First-principles data

* GaNaSeTe (#99): r2SCAN volume 24.6 Å3/atom
* Al4P3As (#38), -3.6% biaxial strain in (001), no Poisson relaxation: PET-OMat-S (machine-learned potential) (remark: without LO-TO splitting) highest optical phonon frequency at Γ 459 cm⁻¹
* hafnium(IV) carbide (#186), -1.5% biaxial strain in (0001), no Poisson relaxation: revPBE strain energy 8.979 meV per atom, average of the two in-plane principal stresses (tension taken as positive) -6.038 GPa
* YAlGa2N4 (Pm): PBE density 4.971 g/cm3, mean distance to the closest neighbouring atom 1.961 Å, unit cell dimension a 5.349 Å, unit-cell edge length b 3.336 Å, unit-cell parameter c 5.829 Å, conventional-cell β 91.05 degrees